Ba4As5P7 [P1, #1]; LDA; orientationally averaged effective hole mass (harmonic average): 0.885 m₀
Tl2CdPbBr6 [R3]; PBEsol (remark: doubtful); orientationally averaged effective hole mass (harmonic average): 1.083 m₀
KNaTeBrCl5 [P1, #1]; r2SCAN (remark: doubtful); orientationally averaged effective hole mass (harmonic average): 3.375 m₀
KClF2 [C2/m, #12]; PBEsol (remark: doubtful); orientationally averaged effective hole mass (harmonic average): 3.367 m₀
Cu2CaSnSe3S [Cm, #8]; PBEsol (remark: doubtful); orientationally averaged effective hole mass (harmonic average): 0.659 m₀
Pb3CdSTe3 [Amm2, #38]; PBEsol; orientationally averaged effective hole mass (harmonic average): 0.116 m₀; polycrystalline shear modulus in the Voigt-Reuss-Hill approximation: 17.88 GPa; Young's modulus (Voigt–Reuss–Hill average): 45.42 GPa; Hill-averaged Poisson ratio: 0.270; isotropic aggregate VP: 2.736 km s⁻¹
Cd4HgTe5 [I-4, #82]; PBEsol; orientationally averaged effective hole mass (harmonic average): 0.085 m₀; polycrystalline shear modulus in the Voigt-Reuss-Hill approximation: 14.16 GPa; Young's modulus (Voigt–Reuss–Hill average): 38.13 GPa; C11: 56.91 GPa; C12: 31.71 GPa
BaSr2La4O9 [R3, #146]; r2SCAN; orientationally averaged effective hole mass (harmonic average): 1.923 m₀; ω_max(Γ) of the simulation cell: 606.8 cm⁻¹; energy of mixing ΔE_mix (reference states: Ba3La4O9 and Sr3La4O9, both in space group R3): -1.894 meV atom⁻¹